Computed values

WTe₂, ultrathin sheet, uniaxial ΔL/L0 = -0.8% along the in-plane direction orthogonal to a shortest lattice vector
functional: r2SCAN+rVV10
energy relative to the unstrained structure: 0.729 meV per atom
σ2D (uniaxial, tensile positive): -0.775 N/m